* reduced-density amorphous InGaZnO4 (ρ = 4.75 g cm⁻³), Zn atom (bonded to 4 O; 2.53 Å from the defect) at interstitial H (charge -1; as a hydroxyl; nearest metals Ga at 2.4 Å, Ga at 2.5 Å, Zn at 2.5 Å, Zn at 3.2 Å and In at 3.4 Å): r2SCAN (remark: such values missed their lab check; a learned potential made the glass; metals trap two of the electrons, and in HSE06 such forms are almost never as stable as charge +1; includes a lasting rearrangement of the glass) ⁶⁷Zn quadrupole coupling C_Q (eQV_zz/h) 23.5 MHz, EFG tensor asymmetry 0.10